[transition-state theory on optB88-vdW//r2SCAN+rVV10] clean copper (111) surface, reaction Ru(EtCp)(dmpd) → C14H19Ru* + H* (by C-H scission; Ru(EtCp)(dmpd) = (2,4-dimethylpentadienyl)(ethylcyclopentadienyl)ruthenium) at a full inhibitor layer of butanethiol (bound by BuSH → C4H9S* + ½ H2; 6.1 per nm²), less one molecule per cell,, 1.48 nm² surface unit cell, gas-phase pressure of 10 Pa (remark: not checked against measurements; an unconfirmed saddle; with estimated vibrations): activation energy of the reaction from the adsorbed state, from the local Arrhenius slope at 250 °C = 3.03 eV, base-10 logarithm of the unimolecular rate constant from the adsorbed state in s⁻¹ at 250 °C = -15.1, base-10 logarithm of the reactive sticking coefficient, 250 °C = -27.0
[RPBE//r2SCAN+rVV10] clean (100) surface of TiN, reaction Ru(acac)2(CO)2 → C12H13O6Ru* + H* (by C-H scission, with the H going to the surface's N; Ru(acac)2(CO)2 = bis(acetylacetonato)dicarbonylruthenium), in-plane cell area 1.78 nm² (remark: not checked against measurements): reaction energy before product desorption, relative to the separated reactants, with the surface annealed = 1.12 eV
[transition-state theory on HSE06-D3(BJ)//r2SCAN+rVV10] amorphous HfO₂ with 6.7×10¹⁴ OH/cm², reaction [C8H17S]* + HfCp(NMe2)3 → NMe2* + [C8H17S]Hf(C5H5)(NMe2)2 (HfCp(NMe2)3 = (cyclopentadienyl)tris(dimethylamido)hafnium) at a full inhibitor layer of 1-octanethiol (bound by OctSH + OH* → C8H17S* + H2O; 4.2 per nm²), 1.19 nm² surface unit cell, gas-phase pressure of 10 Pa (remark: not checked against measurements; from a constrained structure, not a true saddle; one patch of a glass that a learned potential made; the final products' energy is unknown; with estimated vibrations): log10 of the net turnover frequency in s⁻¹ at 150 °C, neglecting competing reactions = -50.7, log10 of the net turnover frequency in s⁻¹ at 250 °C, neglecting competing reactions = -42.4, log10 of the net turnover frequency in s⁻¹ at 350 °C, neglecting competing reactions = -36.7
[transition-state theory on HSE06-D3(BJ)//r2SCAN+rVV10] amorphous SiO₂ with 4.1×10¹⁴ OH/cm², reaction O-H* + Ru(EtCp)2 → O-Ru(EtCp)* + EtCpH (Ru(EtCp)2 = bis(ethylcyclopentadienyl)ruthenium) at a full inhibitor layer of tris(dimethylamino)(methyl)silane (bound by SiMe(NMe2)3 + H* → SiC5H15N2* + C2H7N; 1.4 per nm²), less one molecule per cell,, 1.45 nm² surface unit cell, gas-phase pressure of 10 Pa (remark: not checked against measurements; one patch of a glass that a learned potential made; the slab has a lower form; with estimated vibrations): log10 k_des (k_des in s⁻¹) for the gaseous product at 250 °C = 2.0, base-10 logarithm of the reactive sticking coefficient, 250 °C = -16.0
[transition-state theory on rev-vdW-DF2//r2SCAN+rVV10] clean tungsten (110) surface, reaction MoF6 → MoF5* + F* at a full inhibitor layer of butanal (bound by butanal → C4H7O* + ½ H2; 4.0 per nm²), 1.48 nm² surface unit cell, gas-phase pressure of 10 Pa (remark: not checked against measurements; from a constrained structure, not a true saddle; the adsorbed precursor is ionized, so this holds only at about one per cell; the top may be a constrained point on the way into the layer; with estimated vibrations): base-10 logarithm of the unimolecular rate constant from the adsorbed state in s⁻¹ at 400 °C = 6.9
[transition-state theory on r2SCAN+rVV10] clean ruthenium (0001) surface, bis(ethylcyclopentadienyl)ruthenium adsorbed on a full inhibitor layer of (3-aminopropyl)triethoxysilane (bound by APTES → SiC9H22NO3* + ½ H2; 1.3 per nm²), less one molecule per cell,, in-plane cell area 1.57 nm² (remark: not checked against measurements; with estimated vibrations): activation energy of non-dissociative desorption at 250 °C (Arrhenius) = 2.08 eV, log₁₀ of the Arrhenius prefactor for desorption of the intact molecule, in s⁻¹, at 250 °C = 18.5, log10 of the molecular desorption rate constant in s⁻¹ at 150 °C = -6.3, log10 of the molecular desorption rate constant in s⁻¹ at 250 °C = -1.5, log10 of the molecular desorption rate constant in s⁻¹ at 350 °C = 1.7
[r2SCAN+rVV10] bare WC(0001), W termination, reaction Ru(tmm)(CO)3 → Ru(tmm)(CO)2* + CO* (Ru(tmm)(CO)3 = tricarbonyl(trimethylenemethane)ruthenium) at a full inhibitor layer of (dimethylamino)trimethylsilane (bound by SiMe3(NMe2) → SiC4H12N* + CH3*; 1.1 per nm²), in-plane cell area 0.88 nm²: interatomic distance between the reacting ruthenium and carbon atoms at the transition state = 2.63 Å, interatomic distance between the reacting ruthenium and tungsten atoms at the transition state = 2.72 Å, interatomic distance between the reacting carbon and tungsten atoms at the transition state = 2.01 Å
[transition-state theory on HSE06-D3(BJ)//r2SCAN+rVV10] amorphous Al₂O₃ with 7.2×10¹⁴ OH/cm², MoCl5 adsorbed on a full inhibitor layer of 1,2-ethanedithiol (bound by ethanedithiol + OH* → C2H5S2* + H2O; 2.7 per nm²), in-plane cell area 1.11 nm² (remark: not checked against measurements; one patch of a glass that a learned potential made; the reference layer relaxed to a lower form; the slab has a lower form; with estimated vibrations): activation energy of non-dissociative desorption at 400 °C (Arrhenius) = 1.39 eV, log10 of the molecular desorption rate constant in s⁻¹ at 250 °C = 4.8, log10 of the molecular desorption rate constant in s⁻¹ at 400 °C = 7.8, log10 of the molecular desorption rate constant in s⁻¹ at 550 °C = 9.7